Simulation summary

With HISS, we obtain for lanthanum on the barium site in Ba-Y-In compound BaYIn2 (P4/mmm, #123) (sublattice concentration 1/8) an average DOS within approximately ±0.4 eV of the Fermi level of 0.516 states/eV per atom.

With BLYP, we obtain for nickel on the gold site (4-fold site) in indium gold germanide InAu7Ge2 (I4/mmm, #139) (dopant: Ni, 7.14%) an average DOS within approximately ±0.4 eV of the Fermi level of 0.426 states/eV per atom.

With DFT-r2SCAN, we obtain for lanthanum on the yttrium site in Y-Pt-Cu-Ga compound Y2PtCu4Ga3 (P-4m2, #115) (sublattice concentration 1/8) an average DOS within approximately ±0.4 eV of the Fermi level of 0.493 states/eV per atom.

Calculations on the iridium cadmium silicide Ir4Cd3Si (Fmmm, #69) with DFT-HSE06 yield an average DOS within approximately ±0.4 eV of the Fermi level of 0.265 states/eV per atom.

With DFT-r2SCAN, we obtain for germanium on the arsenic site in Cu9SbAs2S12 (I-42m, #121) (sublattice concentration 1/4) an average DOS within approximately ±0.4 eV of the Fermi level of 0.282 states/eV per atom.

With DFT-PBEsol, we obtain for neutral indium on the silver site in Sc-Ag-In compound ScAg2In (Fm-3m, #225) (calculated in a cell of 64 atoms) (remark: doubtful) an average DOS within approximately ±0.4 eV of the Fermi level of 0.412 states/eV per atom.

Calculations on a neutral niobium vacancy defect (site 3 of 7) in Nb-W compound Nb13W3 (Amm2, #38) (calculated in a cell of 32 atoms) with DFT-PBEsol yield an average DOS within approximately ±0.4 eV of the Fermi level of 1.109 states/eV per atom.

With rev-vdW-DF2, we obtain for TaMoN (P4/nmm) an average DOS within approximately ±0.4 eV of the Fermi level of 0.291 states/eV per atom.